Q: What does r²SCAN give for Sn₃YN₄ in P6₃/mmc, #194?
A: The density of states within about 0.4 eV of the Fermi energy is 0.083 states/eV per atom.